* 2H-MoS$_{2}$ (P6$_{3}$/mmc, No. 194), C$_{S}$–P$_{S}$ complex, 2H phase, experimental lattice constants, charge state -1, C_3v symmetry: RPBE average distance between the defect C atom and 3 neighboring Mo atoms 2.018 angstrom, phosphorus–carbon bond distance in the defect center 2.135 angstrom